First-principles data

tetragonal CsReO₄ (I4₁/amd, tetragonal) / r2SCAN / volume: 21 Å³ per atom
Sr₆SnO₈ (Fm3̄m, cubic) / r2SCAN / density: 4.93 g/cm³ / energy above competing phases: 31 meV/atom / cohesive energy: 5.24 eV/atom
MgHgSn₂P₄(114) (I4̄, tetragonal) / r2SCAN+rVV10 / surface energy: 0.9 J/m²
bcc W, isolated Zr solute atom / r2SCAN / heat of solution of Zr on W's site: 0.20 eV / heat of solution of Zr on W's site at saturation: 0.60 eV / change of volume by one atom of Zr on W's site: 4.1 Å³ / binding energy of Zr on W's site with a vacancy: 0.23 eV
Mn7GeN2 (P4/mmm) / r2SCAN+rVV10 / volume: 13 Å³ per atom
HfNi₆Si₄(022̄1) (R3̄m, rhombohedral), treated as non-magnetic / PBEsol / work function: 4.7 eV
Sr₇CaTa₁₆O₄₈ (Cm, monoclinic) / r2SCANh / computed band gap: 4.8 eV
Ag8Cd16Ga7AsS32 (Cm) / r2SCANh / computed band gap: 1.6 eV
MgTi2Ir3 (P-3m1) / r2SCAN (remark: the magnetic order is undecided) / largest atomic moment: 0.23 μB / magnetisation: 0.09 T / size of the spin polarisation at Fermi level: 17 % / lead of parallel spins over the best other order: 0.0 meV per magnetic atom
Zr₅Ge₃(0001) (P6₃/mcm, hexagonal) / PBEsol / work function: 3.4 eV
Tl₂BeGeTe₄ (I4̄2m, tetragonal) / HSE06 / computed least direct gap: 0.79 eV / computed band gap with spin-orbit coupling: 0.58 eV
NaCu₂Ga (R3̄m, rhombohedral) / r2SCAN / density: 4.62 g/cm³ / cohesive energy: 2.96 eV/atom / states at Fermi level: 0.347 per eV per atom
LuFe2Co (R-3m), (10-14) surface / r2SCAN / surface energy: 2.1 J/m²
Ba₃IrN₃ (P6₃/m, hexagonal) / r2SCAN / volume: 23 Å³ per atom
ordered CuTe₀.₇₅S₀.₂₅ (Pmn2₁, orthorhombic) / HSE06 / energy of formation: -0.1 eV per atom
MgCdSn₂P₄ (I4̄, tetragonal) / HSE06 / energy of formation: -0.3 eV per atom
HoAgTe₂ (P4̄2₁m, tetragonal) / r2SCAN / shear modulus: 23 GPa / Young's modulus: 59 GPa
stannite-type CuZn₂InSe₄ / derived from HSE06, and from the study of doping limits (r2SCAN, against HSE06's band edges) / span between the two doping limits: 0.96 eV
Mg₂Ag₆Ga (P6̄2m, hexagonal) / r2SCAN+rVV10 / energy of formation: -0.1 eV per atom
CuSbS3 (P21/c) / HSE06 / computed least direct gap: 1.79 eV / computed band gap with spin-orbit coupling: 1.59 eV / density: 3.94 g/cm³ / energy above competing phases: 77 meV/atom
Mo₆Fe₃NiN₂ (P2₁, monoclinic) / r2SCAN / density: 9.23 g/cm³ / energy above competing phases: 39 meV/atom / cohesive energy: 5.34 eV/atom / states at Fermi level: 0.56 per eV per atom
Fe₁₃Ti₇O₃₀ (P1, triclinic) / r2SCAN+U / net moment: 0.2 μB per atom
DyClF₂ (P2₁/m, monoclinic) / optB86b-vdW (remark: 4f moments left out) / net moment: 0.0 μB per atom
HfSe (P-6m2) / RPA on RPBE's orbitals, for r2SCAN+rVV10's lowest face / surface energy by the RPA: 1.60 J/m²
Al2CS (Pna21) / derived from HSE06, and from the study of doping limits (r2SCAN, against HSE06's band edges) / span between the two doping limits: 2.23 eV
Zn₃₅NbO₃₆ (Cm, monoclinic) / r2SCAN / net moment: 0.0 μB per atom
K₃BiCl₆ (P4₂/m, tetragonal) / r2SCAN+rVV10 / energy of formation: -1.9 eV per atom
cubic perovskite SrTaO3 (Pm-3m) / r2SCAN / shear modulus: 88 GPa / Young's modulus: 231 GPa
Mn₃TeO₆(011̄2) (R3̄, rhombohedral) / r2SCAN / surface energy: 0.8 J/m²
Ni3PtGe4 (P21/m), (012) surface, no spin / r2SCAN / surface energy: 1.2 J/m²
BiSbTe3 (P2/m), interstitial H / r2SCAN+rVV10, against HSE06's band edges / defect's deepest level, from the nearer band edge: 0.14 eV / defect's donor level, below the conduction-band bottom: 0.14 eV / defect's acceptor level, above the valence-band top: 0.50 eV / formation energy of interstitial H⁺ at the valence-band top: 1.28 eV
In2TeS4 (I4/m), (100) surface / r2SCAN / surface energy: 0.2 J/m²